{"compound": "reaction HI* → H* + I* on Ru(0001) precovered with 1.3 dmpd per nm²", "system": "1.59 nm² cell, dmpd: 2,4-dimethylpentadienyl", "method": "harmonic transition-state theory on optB88-vdW//rev-vdW-DF2", "remark": "the same calculation in rev-vdW-DF2 missed its lab check on clean surfaces' barriers; any barrier to entering the layer is left out; the saddle is mainly another motion than the bond's breaking", "log10 of the probability of reaction per impinging gas molecule at 300 °C, provided the layer does not block it": 0.0}
{"compound": "surface reaction CH3CH(CH3)OH_ads → CH3CH(CH3)O_ads + H_ads on Mo(110) with 5.3 × 10¹⁴ cm⁻² of preadsorbed I", "system": "cell cross-section 1.12 nm^2", "method": "harmonic transition-state theory on RPBE//rev-vdW-DF2", "remark": "any barrier to entering the layer is left out; may be too fast, as any rise to the separated fragments isn't counted", "log10 of the probability of reaction per impinging gas molecule at 300 °C, provided the layer does not block it": -12.6}
{"compound": "surface reaction CH3CH2OH_ads → CH2CH2OH_ads + H_ads on Rh(111) with 9.9 × 10¹⁴ cm⁻² of preadsorbed F", "system": "cell cross-section 1.01 nm^2", "method": "harmonic transition-state theory on optB88-vdW//rev-vdW-DF2", "remark": "the same calculation in rev-vdW-DF2 missed its lab check on clean surfaces' barriers; any barrier to entering the layer is left out", "log10 of the probability of reaction per impinging gas molecule at 300 °C, provided the layer does not block it": 0.0}
{"compound": "the reaction Ir(cod)(Cp)* → Ir(cod)* + (Cp)* on Ir(211) precovered with 7.7 NH per nm²", "system": "1.82 nm² cell, cod: 1,5-cyclooctadiene", "method": "harmonic transition-state theory on rev-vdW-DF2", "remark": "this method missed its lab check on clean surfaces' barriers; a lower path may have been missed; DFT didn't follow the whole path; may be too fast, as any rise to the separated fragments isn't counted", "log10 of the probability of reaction per impinging gas molecule at 300 °C, provided the layer does not block it": -13.8}